Computed values

| crystal | space group | theory | result |
|---|---|---|---|
| BaCu2F8 | C2 | r2SCAN | Cu NQCC (absolute value) 137 MHz; highest NQR transition frequency for Cu 68.5 MHz |
| Cu2GaSe2S | No. 9 | r2SCAN | S NQCC (absolute value) 9.39 MHz; highest NQR transition frequency for S 4.71 MHz |
| HfTiInN (hafnium titanium indium nitride) | No. 164 | r2SCAN | Ti NQCC (absolute value) 10.5 MHz; highest NQR transition frequency for Ti 2.26 MHz; main component Vzz of the EFG tensor at In -22.7 ×10²¹ V/m²; asymmetry parameter η of the In EFG tensor 0.00; In NQCC (absolute value) 423 MHz; highest NQR transition frequency for In 70.5 MHz |
| CaAlC (calcium aluminum carbide) | No. 166 | r2SCAN+rVV10 | Al NQCC (absolute value) 2.93 MHz; highest NQR transition frequency for Al 0.880 MHz; main component Vzz of the EFG tensor at C 0.16 ×10²¹ V/m²; asymmetry parameter η of the C EFG tensor 0.00 |
| intermetallic VCrNiIr | No. 47 | r2SCAN | Cr NQCC (absolute value) 4.77 MHz; highest NQR transition frequency for Cr 2.55 MHz; main component Vzz of the EFG tensor at Ni -0.73 ×10²¹ V/m²; asymmetry parameter η of the Ni EFG tensor 0.87; Ni NQCC (absolute value) 2.87 MHz; highest NQR transition frequency for Ni 1.61 MHz |
| Ca2PdInO6 (calcium palladium indium oxide) | No. 14 | r2SCAN | In NQCC (absolute value) 56.5 MHz; highest NQR transition frequency for In 9.21 MHz |
| Mg2ZrZn | Pmmm | r2SCAN | Zn NQCC (absolute value) 12.3 MHz; highest NQR transition frequency for Zn 3.31 MHz |
| HfNbMo | I4mm | r2SCAN | Nb NQCC (absolute value) 26.1 MHz; highest NQR transition frequency for Nb 4.35 MHz; main component Vzz of the EFG tensor at Mo 2.85 ×10²¹ V/m²; asymmetry parameter η of the Mo EFG tensor 0.00; Mo NQCC (absolute value) 1.52 MHz; highest NQR transition frequency for Mo 0.455 MHz |
| LaTi2Fe9 | R-3m | r2SCAN | Ti NQCC (absolute value) 1.70 MHz; highest NQR transition frequency for Ti 0.365 MHz |
| La4BiNS2 | No. 63 | r2SCAN+rVV10 | N NQCC (absolute value) 0.415 MHz; highest NQR transition frequency for N 0.347 MHz; main component Vzz of the EFG tensor at S -0.92 ×10²¹ V/m²; asymmetry parameter η of the S EFG tensor 0.74; S NQCC (absolute value) 1.54 MHz; highest NQR transition frequency for S 0.835 MHz |
| C9H14BrN | No. 4 | r2SCAN+rVV10 | Br NQCC (absolute value) 42.7 MHz; highest NQR transition frequency for Br 22.6 MHz |
| Pd2AuBi2 | Immm | r2SCAN | Bi NQCC (absolute value) 63.6 MHz; highest NQR transition frequency for Bi 10.6 MHz |
| C17H12BrCl4NO2 | P21 | r2SCAN+rVV10 | Br NQCC (absolute value) 556 MHz; highest NQR transition frequency for Br 279 MHz |
| C11H9CuIN3O | P-1 | r2SCAN+rVV10 | O NQCC (absolute value) 12.0 MHz; highest NQR transition frequency for O 3.33 MHz; main component Vzz of the EFG tensor at I 28.8 ×10²¹ V/m²; asymmetry parameter η of the I EFG tensor 0.67; I NQCC (absolute value) 479 MHz; highest NQR transition frequency for I 134 MHz |
| CuGaI2Br2 | No. 1 | r2SCAN+rVV10 | Ga NQCC (absolute value) 2.23 MHz; highest NQR transition frequency for Ga 1.17 MHz |
| Ba2GeS3F2 | Pnma | r2SCAN | Ge NQCC (absolute value) 47.6 MHz; highest NQR transition frequency for Ge 7.88 MHz; main component Vzz of the EFG tensor at F -0.44 ×10²¹ V/m²; asymmetry parameter η of the F EFG tensor 0.33 |
| CaNiAgGe (calcium nickel silver germanide) | No. 129 | r2SCAN | Ni NQCC (absolute value) 2.64 MHz; highest NQR transition frequency for Ni 1.32 MHz; main component Vzz of the EFG tensor at Ag 11.9 ×10²¹ V/m²; asymmetry parameter η of the Ag EFG tensor 0.00; main component Vzz of the EFG tensor at Ge 5.37 ×10²¹ V/m²; asymmetry parameter η of the Ge EFG tensor 0.00 |
| Cu2CoSe4 (copper cobalt selenide) | No. 12 | r2SCAN | Co NQCC (absolute value) 5.58 MHz; highest NQR transition frequency for Co 1.19 MHz |
| BiN2F5 | No. 71 | r2SCAN+rVV10 | N NQCC (absolute value) 5.63 MHz; highest NQR transition frequency for N 4.24 MHz |
| intermetallic MgNiRh4Al2 | No. 123 | r2SCAN | Ni NQCC (absolute value) 5.69 MHz; highest NQR transition frequency for Ni 2.84 MHz; main component Vzz of the EFG tensor at Rh 0.55 ×10²¹ V/m²; asymmetry parameter η of the Rh EFG tensor 0.34 |
| intermetallic Mo5CrGa2 | No. 115 | r2SCAN | Ga NQCC (absolute value) 5.77 MHz; highest NQR transition frequency for Ga 2.94 MHz |
| Hg3InAsSCl4 | No. 186 | r2SCAN+rVV10 | As NQCC (absolute value) 34.3 MHz; highest NQR transition frequency for As 17.2 MHz; main component Vzz of the EFG tensor at S -5.91 ×10²¹ V/m²; asymmetry parameter η of the S EFG tensor 0.00; S NQCC (absolute value) 9.92 MHz; highest NQR transition frequency for S 4.96 MHz |
| intermetallic BaCu2Al3 | No. 191 | r2SCAN | Cu NQCC (absolute value) 7.11 MHz; highest NQR transition frequency for Cu 3.55 MHz; main component Vzz of the EFG tensor at Al -0.92 ×10²¹ V/m²; asymmetry parameter η of the Al EFG tensor 0.48; Al NQCC (absolute value) 3.26 MHz; highest NQR transition frequency for Al 0.937 MHz |
| LiGdCr2O8 | I-4m2 | r2SCAN | Gd NQCC (absolute value) 203 MHz; highest NQR transition frequency for Gd 102 MHz |